HISS run on near-interface H-decorated B_C defect in the polar-face SiO₂/4H-SiC stack, depth 6.4 Å in the 4H-SiC, SiO₂ on Si-face (0001), interface 1 (remark: one site in one model; a metastable level in HSE06; the passivant doesn't stay bonded at the defect; the same calculation in HSE06 missed its lab check) finished: thermodynamic charge-state transition energy (-1/-2) measured from the valence band top of 4H-SiC = 2.39 eV